In2 O5 V1 (space group Cmcm), (001)-oriented surface, 10.3 Å thick film by r2SCAN+D3(BJ)-ATM => γ<sub>surf</sub> 0.77 J m⁻²